When the band of the Si-H stretch of SiH bonded to three Si (the lower in wavenumber of 2 such; one mode per cell) at the reacting site after the step Si-H* + Hf(NEt2)4 → Si-Hf(NEt2)3* + HNEt2 on Si(100)-(2×1)-H phase with all dimers doubly occupied as H–Si–Si–H (lateral cell size 1.2 nm²) is calculated with rev-vdW-DF2 (remark: the product may have lower forms), the average length of the stretching bonds is 1.509 angstrom.
We ran rev-vdW-DF2 on the band of the Si-O stretch of OH bonded to Si (mixed with the motion of the slab's own bonds; the lower in wavenumber of 2 such; one mode per cell) at the reacting site before the step O-H* + O-MoOCl3* → (O)2MoOCl2* + HCl (earlier: MoOCl4 binds at O-H and loses Cl as HCl) on amorphous SiO2 with 4.1 OH per nm² (1.5 nm² cell) (remark: one small patch, and a learned potential made the glass) and found that its average length of the stretching bonds is 1.634 angstrom.